[r2SCAN+rVV10] bare Cu(111) surface, reaction Ru(EtCp)2 → C14H17Ru* + H* (by C-H scission; Ru(EtCp)2 = bis(ethylcyclopentadienyl)ruthenium) at a full inhibitor layer of butylsilane (bound by SiH3(nBu) → SiC4H11* + ½ H2; 6.1 per nm²), 1.48 nm² surface unit cell (remark: not checked against measurements; a surface atom is drawn up, over an unknown barrier; from a constrained structure, not a true saddle): TS energy relative to separated reactants = 4.84 eV, barrier height measured from the adsorbed state = 5.30 eV, inhibitor-induced shift in transition-state energy (inhibited minus uninhibited surface, each at its best site) = 4.89 eV